| Formula | Space group | Theory | Result |
|---|---|---|---|
| tetragonal Rb<sub>24</sub>CaCd<sub>7</sub>I<sub>40</sub> | I-4m2 | HSEsol | computed energy gap including spin-orbit interaction 3.46 eV; ρ<sub>calc</sub> 4.19 g/cm^3; signed distance to the hull of all other phases (positive above) 27 meV per atom |
| monoclinic cadmium tetraphosphide | P2<sub>1</sub>/c | a search for surface states (r²SCAN) | computed in-gap extent of unoccupied surface states below the bulk CBM 0.00 eV; computed extent of occupied surface states into the band gap 0.00 eV; computed total in-gap energy width of surface states 0.00 eV |